DFT results

- C6H3I2NSe3 (P-1): r2SCAN+D3(BJ) average volume per atom 18.2 Å³ per atom
- ZrTiCN (P4mm): optB86b-vdW optical reflectivity at a wavelength of 589 nm 34.39 %, n at 589 nm 2.496, k at 589 nm 1.730, n at 193 nm 2.000, k at 193 nm 1.966
- ordered HgSe0.75S0.25 (Pm): r2SCAN+D3(BJ) strong optical absorption onset E_onset at 10 μm⁻¹ 2.555 eV, n at 589 nm 3.425, k at 589 nm 0.174, n at 193 nm 1.154, k at 193 nm 1.960
- Mo4PtNi (P2/m): hybrid DFT (HSE06) (remark: doubtful: it includes the strain energy of another functional's geometry) heat of formation 0.05 eV atom⁻¹
- bcc argon (Im-3m), 2 GPa: r2SCAN+D3(BJ) average volume per atom 29.2 Å³ per atom
- CaZrWO6 (P312): PET-OMat-S (machine-learned potential) incompressibility 97 GPa
- ordered Sn0.5GeSi1.5N4 (Cc): hybrid DFT (HSE06) calculated smallest direct gap 4.387 eV
- Sn2MgO3 (Pmn21), +1% biaxial strain in the (001) plane: DFT (PBEsol) conduction-band effective mass 0.39 m₀
- Mg4RbSb3 (P4/mmm), uniaxial [001] strain of +0.5%: SevenNet-0 (machine-learned potential) strain energy 0.045 meV/atom, axial stress under uniaxial loading (tensile positive) 0.093 GPa
- PdFe5 (P-3m1): WC magnetic moment per atom 2.25 μ_B/atom
- IrRbS2 (P-3m1): TM calculated smallest direct gap 1.459 eV
- SnAl2PbO6 (P4/mmm): DFT (PBEsol) calculated energy gap 0.00 eV
- AgNi3O4 (Fm-3m): PBE+U average volume per atom 12.9 Å³ per atom
- Fe6VNb (P-6m2): MACE-MPA-0 (machine-learned potential) (remark: without LO-TO splitting) highest phonon wavenumber at q = 0 (without LO–TO splitting) 221 cm-1
- GaPtU (P-62m): DFT (PBEsol) average volume per atom 18.7 Å³ per atom
- HfTiV2Si4 (Pmmm): DFT (PBEsol) average volume per atom 14.1 Å³ per atom
- alpha-nitrogen (Pa-3), 2 GPa: HSE06+D3 (remark: doubtful: the pseudopotential, basis or grid may have caused an error) average volume per atom 17.0 Å³ per atom
- GaFe2C (P-6m2): DFT (PBEsol) Debye temperature derived from elastic moduli 482.8 K
- bismuth tetroxide (C2/c), (100)-plane biaxial strain: +3%: DFT (r2SCAN) (remark: doubtful) hole effective mass (harmonic mean over directions) 2.187 m₀
- hexagonal Sb2Te (P-3m1), +1.5% shear deformation between [11-20] and [1-100]: vdW-DF-cx mean density of states in a window of roughly ±0.2 eV centred on EF 0.069 states/eV per atom
- VMoW2Te8 (P3m1), (0001)-plane biaxial strain: -0.75%: r2SCAN+rVV10 average volume per atom 25.6 Å³ per atom
- KLiTlSb (R3m): DFT (PBEsol) (remark: doubtful) low-frequency dielectric constant 16.8
- TiRb2F5 (P4/mmm): DFT (r2SCAN) heat of formation -3.39 eV atom⁻¹
- ZrTi5C4 (P3m1): vdW-DF-C09 mean density of states in a window of roughly ±0.2 eV centred on EF 0.318 states/eV per atom